First-principles data

fluorite-type CoSi₂, B_Si defect; RPBE (remark: not checked against measurements); trace of the relaxation volume tensor -5.8 Å^3; rate of change of formation energy with (001) in-plane biaxial tensile strain 46 meV/%; formation energy change per unit tensile strain under [100] uniaxial stress 14 meV/%
zinc-blende SiGe (space group F-43m), B on Ge's site next to a vacancy of Si, an ordered alloy, in its lowest form at each charge; r2SCAN meta-GGA (remark: not checked against measurements); relaxation volume of the defect with charge +1, electron chemical potential at the VBM -19.2 Å^3; relaxation volume at charge +1, Fermi level at the bottom of the conduction band -22.0 Å^3; biaxial strain coefficient of the formation energy ((001) plane, tensile strain positive) in charge state +1, Fermi energy at the valence-band maximum 131 meV/%; dE_f/dε for uniaxial stress ∥ [110] (ε > 0 in tension, q = +1, E_F = E_VBM, min. over orientations) 15 meV/%; strain coefficient of the formation energy (tension positive) for uniaxial loading along [110] with free lateral relaxation, most positive over orientations, charge +1, Fermi level at E_V 112 meV/%
cubic GaP, Hᵢ defect, most stable configuration on the diffusion path; r2SCAN meta-GGA (remark: not checked against measurements); relaxation volume of the defect with charge +1, electron chemical potential at the VBM 11.7 Å^3; relaxation volume at charge +1, Fermi level at the bottom of the conduction band 8.7 Å^3
o-HfO₂ (space group Pca2₁), C_O-Ti_Hf, minimum-energy configuration at every charge state; DD-r2SCAN (remark: not checked against measurements); relaxation volume of the defect with charge -2, electron chemical potential at the VBM 4.4 Å^3; relaxation volume at charge -2, Fermi level at the bottom of the conduction band 0.8 Å^3; biaxial strain coefficient of the formation energy ((001) plane, tensile strain positive) in charge state -2, Fermi energy at the valence-band maximum -54 meV/%; strain coefficient of the formation energy for uniaxial stress along [100], tension positive, charge state q = -2, E_F = VBM 14 meV/%
alpha-quartz SiO2 (space group P3221), Hg on Si's site, in its lowest form at each charge; HSEsol (remark: not checked against measurements); relaxation volume of the defect with charge -2, electron chemical potential at the VBM 22.9 Å^3; relaxation volume at charge -2, Fermi level at the bottom of the conduction band -10.4 Å^3; biaxial strain coefficient of the formation energy ((001) plane, tensile strain positive) in charge state -2, Fermi energy at the valence-band maximum -99 meV/%; dE_f/dε for uniaxial stress ∥ [100] (ε > 0 in tension, q = -2, E_F = E_VBM, min. over orientations) -67 meV/%; strain coefficient of the formation energy (tension positive) for uniaxial loading along [100] with free lateral relaxation, most positive over orientations, charge -2, Fermi level at E_V -4 meV/%
monoclinic Ga₂O₃, Os_Ga defect, minimum-energy configuration at every charge state; HSE06 hybrid DFT (remark: not checked against measurements); relaxation volume of the defect with charge +2, electron chemical potential at the VBM 3.8 Å^3; relaxation volume at charge +2, Fermi level at the bottom of the conduction band 18.7 Å^3
zircon-type O₄SiZr, La_Zr defect, minimum-energy configuration at every charge state; HSEsol (remark: not checked against measurements); relaxation volume of the defect with charge -1, electron chemical potential at the VBM 17.1 Å^3; relaxation volume at charge -1, Fermi level at the bottom of the conduction band 13.1 Å^3; biaxial strain coefficient of the formation energy ((001) plane, tensile strain positive) in charge state -1, Fermi energy at the valence-band maximum -336 meV/%; strain coefficient of the formation energy for uniaxial stress along [100], tension positive, charge state q = -1, E_F = VBM -159 meV/%
cubic O₃Sc₂ (space group Ia3̄), Hᵢ defect, minimum-energy configuration at every charge state; DD-r2SCAN (remark: not checked against measurements); relaxation volume of the defect with charge +1, electron chemical potential at the VBM 2.4 Å^3; relaxation volume at charge +1, Fermi level at the bottom of the conduction band 3.7 Å^3; lowest (most negative or least positive) strain derivative of the formation energy among defect orientations, (001) biaxial tension, charge state +1, Fermi level at the valence band maximum -50 meV/%; max. slope of formation energy vs. (001) biaxial tensile strain across orientational variants of the defect, q = +1, E_F = VBM 3 meV/%; dE_f/dε for uniaxial stress ∥ [110] (ε > 0 in tension, q = +1, E_F = E_VBM, min. over orientations) -29 meV/%; strain coefficient of the formation energy (tension positive) for uniaxial loading along [110] with free lateral relaxation, most positive over orientations, charge +1, Fermi level at E_V 10 meV/%